DFT results

With r²SCAN, for the best-conducting or the mean polarisation, we obtain for Sr₂PdSiC₆ (No. 187) a lowest plasmon energy for the electric field along the most conductive direction or averaged over directions of 16.61 eV. Calculations on Hf₃SnC (No. 221) (wavelength: 633, thickness: 10) with PBEsol, for the best-conducting or the mean polarisation (remark: above a zero of ε1 at 1.35 eV that is too damped to count) yield a lowest plasmon energy for the electric field along the most conductive direction or averaged over directions of 17.95 eV. Calculations on LiSn (Pm-3m) with r²SCAN, for the best-conducting or the mean polarisation yield a lowest plasmon energy for the electric field along the most conductive direction or averaged over directions of 13.72 eV. Calculations on K3Li2Au (P4/nmm) with r²SCAN, for the best-conducting or the mean polarisation yield a lowest plasmon energy for the electric field along the most conductive direction or averaged over directions of 4.62 eV. With r²SCAN+rVV10, for the best-conducting or the mean polarisation, we obtain for Y₂C electride (No. 166) a lowest plasmon energy for the electric field along the most conductive direction or averaged over directions of 8.51 eV. Calculations on tetragonal PdBi₂ with r²SCAN, for the best-conducting or the mean polarisation yield a lowest plasmon energy for the electric field along the most conductive direction or averaged over directions of 13.69 eV. Calculations on BaMg₂Si₂ (No. 139) with r²SCAN, for the best-conducting or the mean polarisation yield a lowest plasmon energy for the electric field along the most conductive direction or averaged over directions of 12.21 eV. With r²SCAN, for the best-conducting or the mean polarisation, we obtain for ZrNiP (No. 62) (remark: above a zero of ε1 at 0.65 eV that is too damped to count) a lowest plasmon energy for the electric field along the most conductive direction or averaged over directions of 20.11 eV. With r²SCAN, for the best-conducting or the mean polarisation, we obtain for SrLaCu₂O₆ (No. 225) (wavelength: 633, thickness: 10) a lowest plasmon energy for the electric field along the most conductive direction or averaged over directions of 3.75 eV. Calculations on SrBi₃ (No. 221) with r²SCAN, for the best-conducting or the mean polarisation yield a lowest plasmon energy for the electric field along the most conductive direction or averaged over directions of 12.40 eV. Calculations on SrPd₂As₂ (No. 139) with r²SCAN, for the best-conducting or the mean polarisation yield a lowest plasmon energy for the electric field along the most conductive direction or averaged over directions of 3.53 eV. With r²SCAN, for the best-conducting or the mean polarisation, we obtain for MgIr₂ (No. 194) (remark: above a zero of ε1 at 0.81 eV that is too damped to count) a lowest plasmon energy for the electric field along the most conductive direction or averaged over directions of 16.74 eV. With r²SCAN, for the best-conducting or the mean polarisation, we obtain for ZrCuSb (No. 194) a lowest plasmon energy for the electric field along the most conductive direction or averaged over directions of 16.38 eV. Calculations on LiTlC₄ (No. 71) with r²SCAN+rVV10, for the best-conducting or the mean polarisation yield a lowest plasmon energy for the electric field along the most conductive direction or averaged over directions of 7.56 eV. With r²SCAN, for the best-conducting or the mean polarisation, we obtain for KNb₃S₆ (No. 182) (wavelength: 555, thickness: 200) a lowest plasmon energy for the electric field along the most conductive direction or averaged over directions of 0.94 eV and a photon energy at which the imaginary part of the interband dielectric function reaches 1 (highest-conductivity polarization or polarization average) of 2.18 eV. With r²SCAN, for the best-conducting or the mean polarisation, we obtain for Mg₃Cu₂Sn₃ (No. 156) a lowest plasmon energy for the electric field along the most conductive direction or averaged over directions of 2.27 eV. With r²SCAN, for the best-conducting or the mean polarisation, we obtain for Y2TlGe2 (P4/mbm) (wavelength: 390, thickness: 10) a lowest plasmon energy for the electric field along the most conductive direction or averaged over directions of 14.40 eV. Calculations on SrAgPb (No. 194) (wavelength: 633, thickness: 10) with r²SCAN+rVV10, for the best-conducting or the mean polarisation yield a lowest plasmon energy for the electric field along the most conductive direction or averaged over directions of 5.99 eV. With r²SCAN, for the best-conducting or the mean polarisation, we obtain for ZrSi2-type LuGe₂ a lowest plasmon energy for the electric field along the most conductive direction or averaged over directions of 16.43 eV. Calculations on SrAu (No. 221) with r²SCAN, for the best-conducting or the mean polarisation (remark: above a zero of ε1 at 2.48 eV that is too damped to count) yield a lowest plasmon energy for the electric field along the most conductive direction or averaged over directions of 9.87 eV. With r²SCAN, for the best-conducting or the mean polarisation, we obtain for Na5Li2Hg (P4/mmm) a lowest plasmon energy for the electric field along the most conductive direction or averaged over directions of 6.79 eV. Calculations on LiCuGa (P63/mmc) (wavelength: 250, thickness: 10) with PBEsol, for the best-conducting or the mean polarisation yield a lowest plasmon energy for the electric field along the most conductive direction or averaged over directions of 13.39 eV. With r²SCAN, for the best-conducting or the mean polarisation, we obtain for CaNiGa₂ (No. 63) a lowest plasmon energy for the electric field along the most conductive direction or averaged over directions of 13.66 eV. With PBEsol, for the best-conducting or the mean polarisation, we obtain for CaZrPt (No. 216) (wavelength: 633, thickness: 10) a lowest plasmon energy for the electric field along the most conductive direction or averaged over directions of 11.80 eV.